[r²SCAN+rVV10] clean InP(001)-2×4 with mixed dimers, reaction H2O(g) → OH* + H* (dissociative adsorption; OH goes to the In atom and H to the P atom) at the two atoms of one dimer (bare In and bare P), 2.77 nm² cell: R(O-In) in the transition-state geometry, new bond = 2.14 Å, R(H-P) in the transition-state geometry, new bond = 1.57 Å, transition-state interatomic distance of the O–H bond broken in the reaction = 1.49 Å, lower bound on the magnitude of the imaginary frequency at the transition state = 841 cm⁻¹